Crystal & Symmetry & Case & Functional & Remark & Result \\
\hline
tetragonal ordered Ta0.25Nb0.75Pd & I4/mmm, #139 & - & HSE06 & - & calculated energy band gap 0.0 eV \\
MgSc2GeO6 & R3 & - & evGW0@r2SCAN & - & calculated energy band gap 7.2 eV \\
CoPt2Ni & P2/m & +1.2% biaxial strain in the (001) plane & HSE06 & - & atomic volume 14 Å^3/atom \\
tetragonal Ti2NiAu & P4mm, #99 & biaxial ε∥ = +1.2%, (100) plane & r2SCAN & without LO-TO splitting & highest optical phonon frequency at Γ 295 cm^-1 \\